Calculated properties

* Zr-Re-In compound Zr2ReIn (Fm-3m, cubic): r²SCAN heat of formation -0.25 eV atom⁻¹
* Hf6TcFe5 (Immm), (013) surface, no spin: r²SCAN surface energy 2.86 J m-2
* hexagonal InGaO3 (P63/mmc, hexagonal): HSE calculated E_g 3.34 eV; vs lab value: InGaO3 (β-Ga2O3 type, C2/m): band gap 3.3 eV (approximate)
* boron nitride (P63/mmc, hexagonal): diffusion Monte Carlo on cohesion (with LDA's fixed nodes, against r²SCAN) DMC correction to the cohesive energy -0.02 eV atom⁻¹
* RaBiO2Cl (Cmcm, orthorhombic): HSE calculated E_g 4.17 eV
* AsSe2 (C2, monoclinic): diffusion Monte Carlo on cohesion (with LDA's fixed nodes) cohesive energy E_coh from diffusion quantum Monte Carlo 2.693 eV atom⁻¹
* ordered GaSb0.25As0.75 (P-43m, cubic): r²SCAN bulk modulus K 66 GPa
* MgAl2SiN4 (Pc, monoclinic): the RPA on the volume (on r²SCAN's orbitals) V_0 (RPA) 10.61 Å^3/atom
* Ca2IrIn8 (P4/mmm), (113) surface: r²SCAN surface energy 0.74 J m-2
* antiperovskite Sr3SbN (Pm-3m, cubic): HSE bulk modulus calculated with the HSE06 hybrid functional 50 GPa, shear modulus (HSE06) 41 GPa, E (HSE06) 97 GPa
* RbScHBP2O9 (P-1, triclinic): r²SCAN net magnetization 0.00 μB per atom
* ordered Sr0.5Ca0.5Al2O4 (Imm2, orthorhombic): r²SCAN net magnetization 0.00 μB per atom
* ZnBe2Te3 (Cc): a photovoltaic cell's simulation (drift-diffusion, with HSE06's gap and AMSET on r²SCAN's bands) PCE under the lamp 0.182 %, FF under lamp light 75 %, short-circuit photocurrent normalised to incident optical power from the lamp 2 mA/W, Voc (lamp illumination) 1.20 V
* Zr2N2S (P63/mmc, hexagonal): r²SCAN net magnetization 0.00 μB per atom
* half-Heusler LiCdAs (F-43m, cubic): HSE calculated direct gap E_g^dir 0.69 eV
* BaSr2O3 (P-3m1): AFQMC on cohesion (against r²SCAN) ΔE_coh (AFQMC − DFT) -0.10 eV atom⁻¹
* niobium chromium nitride Nb3Cr3N (Fd-3m, cubic): r²SCAN heat of formation -0.34 eV atom⁻¹
* rubidium lithium aluminum hydride Rb2LiAlH6 (P-3m1, trigonal): r²SCAN mean ΔE for complete H2 loss 1.07 eV per molecule, theoretical gravimetric H2 release capacity 2.87 %
* Fe-Al compound Fe7Al3 (R-3m, rhombohedral), double counting: fixed, bands: pbesol, kelvin: 600: PBEsol+DMFT at 600 K with a fixed double counting, paramagnetic DMFT spectral gap in the paramagnetic state 0.0 eV, largest persistent on-site moment along one axis in the paramagnetic DMFT solution 2.31 Bohr magnetons, max. local √⟨m_z²⟩ (DMFT) 2.61 Bohr magnetons
* Ti5Ni3 (R-3m): r²SCAN+rVV10 crystal density 6.03 g/cm³, E_hull (compound itself excluded from the hull) 31 meV atom⁻¹, cohesive energy E_c 5.19 eV atom⁻¹, density of states at the Fermi level 1.06 per eV per atom
* trigonal dititanium carbide (R-3m, rhombohedral): r²SCAN, from the Fermi surface ⟨ω_p⟩ 3.75 eV
* Pd-In compound Pd8In (I4/mmm, tetragonal), (211) surface: r²SCAN WF 4.71 eV
* Rh-Sn compound RhSn4 (I41/acd, tetragonal): r²SCAN bulk modulus K 74 GPa
* potassium manganese oxide K2MnO3 (Cmcm, orthorhombic), (112) surface: r²SCAN+U (remark: perhaps lowered by a distortion) surface energy 0.62 J m-2